{"compound": "low-density a-InGaZnO4 (ρ = 4.75 g/cm³)", "system": "O atom (bonded to 1 In, 1 Ga and 1 Zn at 1.85 to 2.05 Å), pristine structure from quench run 6", "method": "HSE06 on r²SCAN geometries", "remark": "such values missed their lab check; a learned potential made the glass", "quadrupole coupling C_Q of ¹⁷O [MHz]": 5.29}